First-principles data

perovskite-type SrTiO3 in which hafnium replaces 1 of the titanium atoms in 4 formula units ((111) film clamped to the lattice of SrRuO3, space group P1, pseudocubic axes a ≤ b ≤ c) was studied in PBEsol on r2SCAN+rVV10 geometries (remark: not checked against measurements; for one orientation of the dopants), where its mean Born dynamical charge of titanium in the a direction equals 6.84 e, its mean Born charge of titanium in the b direction equals 6.83 e, its avg. Ti Born effective charge (BEC, cc component) equals 6.45 e, its mean Born dynamical charge of oxygen in the a direction equals -3.08 e, its mean Born charge of oxygen in the b direction equals -3.08 e and its avg. O Born effective charge (BEC, cc component) equals -3.02 e.
The reaction O-H* + SiH4 → O-SiH3* + H2 (first ligand exchange) on α-Al2O3(0001), hydroxylated, 15.3 bridging OH groups/nm² (1.37 nm² cell) was studied in r2SCAN+rVV10, where its ZPE correction to the activation barrier, relative to the adsorbed state equals -0.11 eV, its ZPE contribution to the saddle-point energy relative to the separated reactants equals -0.06 eV, its ZPE contribution to the adsorption energy of the precursor state before reaction equals 0.05 eV and its zero-point vibrational contribution to the energy of reaction, from isolated reactants to isolated products equals -0.18 eV.
the Σ5 (430)/(100)[001] asymmetric tilt grain boundary in diamond-cubic Ge was studied in HSE (remark: from thin grains and few k-points, so it can be tenths of an eV off), where its computed energy gap equals 1.03 eV, its topmost occupied level with respect to the bulk VBM equals -0.14 eV and its lowest empty level referenced to the bulk CBM equals 0.19 eV.
CH3C overlayer on Ni(111) (0.85 nm² cell) was studied in r2SCAN+rVV10//rev-vdW-DF2 (remark: not checked against measurements), where its integral formation energy per adsorbate at 1.2 nm⁻², CH4(g)/H2(g) references equals 1.57 eV, its integral formation energy per adsorbate at 3.5 nm⁻², CH4(g)/H2(g) references equals 1.54 eV, its integral formation energy per adsorbate at 5.9 nm⁻², CH4(g)/H2(g) references equals 1.53 eV, its integral formation energy per adsorbate at 7.1 nm⁻², CH4(g)/H2(g) references equals 1.56 eV, its integral formation energy per adsorbate at 8.3 nm⁻², CH4(g)/H2(g) references equals 1.61 eV and its integral formation energy per adsorbate at 9.4 nm⁻², CH4(g)/H2(g) references equals 1.76 eV.
The reaction C2H2(g) → C2H2* (addition to dangling bonds; one C atom bonds to each site) at the two atoms of one dimer (bare Ge and bare Ge) on otherwise H-passivated Si(001)-2×1 surface (2.36 nm² cell) was studied in transition-state theory on ωB97M-V//r2SCAN+rVV10 with a CCSD(T) cluster correction (remark: r2SCAN+rVV10 missed its lab check on barriers), where its log10 of the reaction rate per free site in s⁻¹ from the gas at 1 Torr and 400 °C equals 2.8, its log10 of the reaction rate per free site in s⁻¹ from the gas at 1 Torr and 600 °C equals 2.8, its log10 of the reaction rate per free site in s⁻¹ from the gas at 1 Torr and 800 °C equals 2.9, its log10 of the reaction rate per free site in s⁻¹ from the gas at 1 Torr and 1000 °C equals 3.0, its log k (base 10, s⁻¹) referenced to the adsorbed state, T = 400 °C equals 9.0 and its log k (base 10, s⁻¹) referenced to the adsorbed state, T = 600 °C equals 9.7.
Within r2SCAN ΔSCF on r2SCAN+rVV10 geometries, an N atom (in C2H6N; bonded to 2 C, and to Ti of the surface; one of 2 alike) of reacted Sn(NMe2)4 (split into C2H6NSn (on Si and Ti), 2 × C2H6N (on Ti) and C2H6N (on Si)) on bare C54-TiSi2(001) (coverage 0.64 per nm²) (remark: its lab check passed, but had no case like this; the thin slab distorts; the surface is metastable, as it has a lower form; other products may be lower) is found to have a N 1s binding energy (referenced to the Fermi level, calibrated to one measured line) of 397.86 eV.
O/h-BN (one atom on a pristine free-standing monolayer) was studied in HSE06-D3(BJ) on r2SCAN+rVV10 geometries (remark: barely checked against measurements), where its adsorption energy at the most favorable site (isolated-atom reference, positive if exothermic) equals 1.40 eV and its energy relative to ½ O2 (at its deepest site) equals 1.28 eV.
the gas-phase dissociative electron attachment e⁻ + Si(iPr)Cl3 → SiCl3 + iPr⁻ was studied in B2GP-PLYP-D3(BJ)//ωB97X-D3(BJ) (remark: not checked against measurements), where its thermodynamic threshold (T = 0 K) equals 4.03 eV.